BiHgS₄Sb (C2/m, monoclinic); r2SCAN+rVV10 shifted to the HSE06 gap; refractive index at 589 nm (at 15° from c): 3.50; refractive index at 589 nm (at 14° from a): 3.71; refractive index at 589 nm (along b): 3.84
O₆RuSrTa (P312, trigonal); r2SCAN shifted to the HSE06 gap; refractive index at 589 nm (across c): 2.34; refractive index at 589 nm (along c): 2.09
CdS₄Tl₂U (P2/m, monoclinic); r2SCAN+rVV10 shifted to the HSE06 gap; refractive index at 589 nm (nearly perpendicular to the bc plane): 2.73; refractive index at 589 nm (at 7° from c): 2.87; refractive index at 589 nm (along b): 2.94
AlBiCl₆ (P2₁/c, monoclinic); r2SCAN+rVV10 shifted to the HSE06 gap; refractive index at 589 nm (at 39° from a): 1.87; refractive index at 589 nm (along b): 1.91; refractive index at 589 nm (at 42° from c): 1.92